First-principles data

crystal; case; theory; remark; result
aqueous oxidation of the Si-H bond of Si-H on the dimer of a nine-atom cage cut from Si(100) and capped with H (a cluster model of silicon) by peracetic acid; 3 further explicit waters, etchant at 1 mol/L, one-step oxidation; ωB97M-V/SMD//B3LYP-D4; "this method missed its lab check; B3LYP-D4 and ωB97M-V disagree, so the saddle may be misplaced; probably too high, as this functional overestimates saddles with a long O-O bond"; "largest free energy barrier at 25 °C measured from the reactants or any preceding minimum 140.2 kJ/mol; log10 k (Eyring, per bond, k in s⁻¹, 25 °C, 1 M etchant) -11.8; Eyring log(k_2/M⁻¹ s⁻¹) per bond at 25 °C and infinite dilution -11.8"
the aqueous oxidation of the In-P bond of InCl2(H2O)-PH2 (a cluster model of InP) by H2O2; 3 further explicit waters, etchant at 1 mol/L, multistep oxidation; r²SCAN-D4/SMD//B3LYP-D4; "this method missed its lab check; the metal has fewer neighbors than in many solids, so may react far more easily than its film; the metal may hold too few waters; ωB97M-V's barriers on metals are below measured ones"; "largest free energy barrier at 25 °C measured from the reactants or any preceding minimum 68.8 kJ/mol; log10 k (Eyring, per bond, k in s⁻¹, 25 °C, 1 M etchant) 0.7"
aqueous Si–N bond cleavage in Si(OH)3-N(SiH3)2 (Si3N4 cluster model) by H2O with the assistance of H2SO4; 3 further explicit waters, etchant at 1 mol/L, its parts already together, an alternative to the lowest path found, associative path; LC-ωPBE-D3(BJ)/SMD//B3LYP-D4; "this method missed its lab check; ωB97M-V's Si-N barriers are far below those from measured etch rates"; largest free energy barrier at 25 °C measured from the reactants or any preceding minimum 54.3 kJ/mol
the aqueous cleavage of the Ga-O bond of [Ga(OH)3-OSi(OH)3]⁻ (a cluster model of a silicate of Ga) by HF; 3 further explicit waters, etchant at 1 mol/L, a path on which the metal first binds the new group; PBE0-D3(BJ)/SMD//B3LYP-D4; "this method missed its lab check; the metal has fewer neighbors than in many solids, so may react far more easily than its film; the metal may hold too few waters; ωB97M-V's barriers on metals are below measured ones; forms with a further bridge, which can be much lower, were left out"; "largest free energy barrier at 25 °C measured from the reactants or any preceding minimum 56.2 kJ/mol; log10 k (Eyring, per bond, k in s⁻¹, 25 °C, 1 M etchant) 3.0"
aqueous Ga-O scission with H2O2 as the etching species (no O-O cleavage, Ga(OH)2(H2O)-OGa(OH)2(H2O) cluster for Ga2O3); 3 further explicit waters, etchant at 1 mol/L, a path on which the metal first binds the new group; r²SCAN-D4/SMD//B3LYP-D4; "this method missed its lab check; the metal has fewer neighbors than in many solids, so may react far more easily than its film; the metal may hold too few waters; ωB97M-V's barriers on metals are below measured ones; forms with a further bridge, which can be much lower, were left out"; "largest free energy barrier at 25 °C measured from the reactants or any preceding minimum 34.7 kJ/mol; log10 k (Eyring, per bond, k in s⁻¹, 25 °C, 1 M etchant) 6.7"
aqueous cleavage of the Si-O bond of Si(CH3)3-OSiH3 (a cluster model of a low-k organosilicate) by water (helped by NH4⁺); 3 further explicit waters, etchant at 1 mol/L, direct path with no adduct; LC-ωPBE-D3(BJ)/SMD//B3LYP-D4; this method missed its lab check; "largest free energy barrier at 25 °C measured from the reactants or any preceding minimum 122.2 kJ/mol; log10 k (Eyring, per bond, k in s⁻¹, 25 °C, 1 M etchant) -8.6"
F⁻ attack on Si(OH)3-Cl in water with cleavage of the Si–Cl bond; 3 further explicit waters, etchant at 1 mol/L, associative path; ωB97M-V/SMD//B3LYP-D4; this method missed its lab check; "largest free energy barrier at 25 °C measured from the reactants or any preceding minimum 24.1 kJ/mol; log10 k (Eyring, per bond, k in s⁻¹, 25 °C, 1 M etchant) 8.6; Eyring log(k_2/M⁻¹ s⁻¹) per bond at 25 °C and infinite dilution 8.6"
the aqueous cleavage of the Si-O bond of Si(CH2SiH3)(OH)2-OSiH3 (a cluster model of a low-k film or a silane's monolayer) by HF with H3O⁺; 3 further explicit waters, etchant at 1 mol/L, its parts already together, an alternative to the lowest path found, associative path; ωB97M-V/C-PCM//B3LYP-D4; this method missed its lab check; largest free energy barrier at 25 °C measured from the reactants or any preceding minimum 72.8 kJ/mol
Si–Sn bond oxidation in SiH3-SnH3 (SiGeSn cluster model) by aqueous H2O2; 3 further explicit waters, etchant at 1 mol/L, multistep oxidation; LC-ωPBE-D3(BJ)/SMD//B3LYP-D4; this method missed its lab check; "largest free energy barrier at 25 °C measured from the reactants or any preceding minimum 150.5 kJ/mol; log10 k (Eyring, per bond, k in s⁻¹, 25 °C, 1 M etchant) -13.6"
aqueous cleavage of the B-N bond of B(OH)2-NHBH2 (a cluster model of boron nitride) by water (helped by H3PO4); 3 further explicit waters, etchant at 1 mol/L, associative path; PBE0-D3(BJ)/SMD//B3LYP-D4; this method missed its lab check; "largest free energy barrier at 25 °C measured from the reactants or any preceding minimum 71.8 kJ/mol; log10 k (Eyring, per bond, k in s⁻¹, 25 °C, 1 M etchant) 0.2"
the aqueous oxidation of the Si-H bond of SiH(GeH3)2-H (a cluster model of SiGe) by HO2⁻; 3 further explicit waters, etchant at 1 mol/L, multistep oxidation; ωB97M-V/C-PCM//B3LYP-D4; this method missed its lab check; "largest free energy barrier at 25 °C measured from the reactants or any preceding minimum 78.8 kJ/mol; log10 k (Eyring, per bond, k in s⁻¹, 25 °C, 1 M etchant) -1.0"
aqueous-phase Si–O bond scission by HF + H3O⁺ in the SiO2 model cluster Si(OH)3-OSi(OH)3; 3 further explicit waters, etchant at 1 mol/L, its parts already together, an alternative to the lowest path found, associative path; ωB97M-V/C-PCM//B3LYP-D4; this method missed its lab check; largest free energy barrier at 25 °C measured from the reactants or any preceding minimum 60.0 kJ/mol